DFT results

compound; space group; system; theory; remark; result
TaC; Fm-3m; N trapped at a vacancy of Ta, N next to 5 Ta, host C displaced off the lattice sites, including the vacancy's formation, N taken from N2 gas, removed Ta referred to the pure element; r2SCAN+rVV10 on rescaled r2SCAN geometries; not checked against measurements; "heat of solution without zero-point correction 4.59 eV; heat of solution with the ZPE correction calculated in r2SCAN 4.60 eV"
Ru interstitial in a-Ni60Nb40; -; relaxed from the largest voids, mean over sites; PBEsol on r2SCAN geometries; "not checked against measurements; a learned potential made the glass"; "E_sol vs. bulk Ru 0.15 eV; solution energy at the saddle point of the lowest-barrier hop, relative to bulk Ru 1.58 eV"
hexagonal TiB2; P6/mmm, hexagonal; Ru_i; RPBE on r2SCAN geometries; "not checked against measurements; may not be converged with the cell's size"; impurity formation energy of Ru with μ_Ru = E_bulk(Ru) 10.45 eV
cubic TiN; Fm-3m, cubic; Pt_Ti, rich limits set by the pure elements or spontaneous vacancies, ignoring other compounds; r2SCAN meta-GGA; not checked against measurements; "defect formation energy of dissolved Pt, Ti-rich chemical potentials, bulk Pt reference 6.61 eV; defect formation energy of dissolved Pt, N-rich chemical potentials, bulk Pt reference 4.40 eV"
cubic CoSi2; Fm-3m, cubic; Au_Si; RPBE on r2SCAN geometries; not checked against measurements; dissolution energy of Au with elemental bulk Au and Si as reference states 2.07 eV
tetragonal CuAl2; I4/mcm, tetragonal; Na_Al; PBEsol on r2SCAN geometries; not checked against measurements; dissolution energy of Na with elemental bulk Na and Al as reference states 1.20 eV
trigonal W2C; P-31m, trigonal; Ru_C, the lowest of the inequivalent sites, rich limits set by the pure elements or spontaneous vacancies, ignoring other compounds; PBEsol on r2SCAN geometries; not checked against measurements; "defect formation energy of dissolved Ru, W-rich chemical potentials, bulk Ru reference 4.58 eV; defect formation energy of dissolved Ru, C-rich chemical potentials, bulk Ru reference 4.79 eV"
ZrN; Fm-3m; interstitial Ni; PBEsol on r2SCAN geometries; not checked against measurements; impurity formation energy of Ni with μ_Ni = E_bulk(Ni) 5.74 eV
an extra Ca atom in amorphous Si4O5N2; -; charge +1, Fermi level at mid-gap, mean over cells' lowest sites; r2SCAN+rVV10 on r2SCAN geometries; "not checked against measurements; a learned potential made the glass"; "E_sol vs. bulk Ca -1.99 eV; E_sol vs. isolated Ca atom -4.23 eV"
single Mo impurity in porous organosilicate glass (SiCOH) with methyl groups numbering two-thirds of the Si atoms; -; charge +1, Fermi level at mid-gap, mean over cells' lowest sites; DD-PBE0 on r2SCAN geometries; "not checked against measurements; the glass is a bond-switching model"; E_sol vs. isolated Mo atom -1.47 eV
Si2N2O in the amorphous state; -; one N2 molecule, at one cell's lowest site, centred 2.62 Å from the nearest atom of the undisturbed glass, closest contact N to N 2.71 Å; PBE0-D3(BJ) on r2SCAN+rVV10 geometries; "not checked against measurements; a learned potential made the glass; for the intact gas, which may also react with the glass"; ΔE_sol (free gas → dissolved state, negative if exothermic) 0.23 eV
cubic Al3Sc; Pm-3m, cubic; Ar_i, most stable site, Ar takes a site of Al and pushes that atom out, Ar next to 9 Al and 4 Sc, host Al displaced off the lattice sites, Ar taken from Ar gas; RPBE on rescaled r2SCAN geometries; "not checked against measurements; the small cell strains the interstitial, raising its energy"; "heat of solution without zero-point correction 7.76 eV; heat of solution with the ZPE correction calculated in r2SCAN 7.79 eV"
amorphous SiOCN with 11% H (modelled as Si40O40N18C10H14); -; one triplet O2 molecule, at one cell's lowest site, centred 2.8 Å from the nearest atom of the undisturbed glass, closest contact O to H 2.66 Å; rev-vdW-DF2 on r2SCAN+rVV10 geometries; "not checked against measurements; the glass is a bond-switching model; the search can miss sites where the gas takes an electron or reacts"; ΔE_sol (free gas → dissolved state, negative if exothermic) -0.27 eV
Li interstitial in a-CaMgSi2O6; -; charge +1, Fermi level at mid-gap, mean over cells' lowest sites; HSE06 on r2SCAN geometries; "not checked against measurements; a learned potential made the glass"; E_sol vs. isolated Li atom -3.84 eV
tetragonal TiAl3; I4/mmm, tetragonal; Si_Ti; r2SCAN meta-GGA; not checked against measurements; dissolution energy of Si with elemental bulk Si and Ti as reference states 3.24 eV
single Mg impurity in OSG (SiCOH) with a CH3/Si ratio of 1; -; charge +2, Fermi level at mid-gap, mean over cells' lowest sites; PBEsol on r2SCAN geometries; "not checked against measurements; the glass is a bond-switching model"; "E_sol vs. bulk Mg 0.90 eV; E_sol vs. isolated Mg atom -0.81 eV"
SiO2 in the amorphous state; -; one HCl molecule, at one cell's lowest site, centred 3.21 Å from the nearest atom of the undisturbed glass, closest contact H to O 2.01 Å; r2SCAN on r2SCAN+rVV10 geometries; "not checked against measurements; a learned potential made the glass"; ΔE_sol (free gas → dissolved state, negative if exothermic) -0.22 eV
cubic HfN; Fm-3m, cubic; Si_N; PBEsol on r2SCAN geometries; not checked against measurements; E_sol(Si) vs. bulk Si and N2 5.97 eV
porous carbon-doped oxide (SiCOH) with a methyl-to-silicon ratio of 2:3 (Si27C18O45H54 supercell); -; one Kr atom, at one cell's lowest site, centred 3.13 Å from the nearest atom of the undisturbed glass, closest contact Kr to H 3.15 Å; PBE0-D3(BJ) on r2SCAN+rVV10 geometries; "not checked against measurements; the glass is a bond-switching model"; ΔE_sol (free gas → dissolved state, negative if exothermic) -0.21 eV
a-SiCN:H with 39 at.% H (modeled as Si36N22C28H54); -; one H2O molecule, at one cell's lowest site, centred 2.17 Å from the nearest atom of the undisturbed glass, closest contact H to N 1.88 Å; r2SCAN+rVV10; "not checked against measurements; the glass is a bond-switching model; for the intact gas, which may also react with the glass"; "ΔE_sol (free gas → dissolved state, negative if exothermic) -0.74 eV; zero-point energy (ZPE) contribution to the energy of solution 0.08 eV"
cubic NiAl; Pm-3m, cubic; Mg_Ni; RPBE on r2SCAN geometries; not checked against measurements; dissolution energy of Mg with elemental bulk Mg and Ni as reference states 2.00 eV
cubic Mo; Im-3m, cubic; Na_Mo; r2SCAN meta-GGA; not checked against measurements; impurity formation energy of Na with μ_Na = E_bulk(Na) 3.27 eV
orthorhombic TiSi2; Fddd, orthorhombic; In_Ti, rich limits set by the pure elements or spontaneous vacancies, ignoring other compounds; RPBE on r2SCAN geometries; not checked against measurements; "defect formation energy of dissolved In, Ti-rich chemical potentials, bulk In reference 4.25 eV; defect formation energy of dissolved In, Si-rich chemical potentials, bulk In reference 2.70 eV"
Ta2O5 in the amorphous state; -; one H2 molecule, at one cell's lowest site, centred 2.4 Å from the nearest atom of the undisturbed glass, closest contact H to O 2.21 Å; r2SCAN on r2SCAN+rVV10 geometries; "not checked against measurements; a learned potential made the glass"; ΔE_sol (free gas → dissolved state, negative if exothermic) 0.17 eV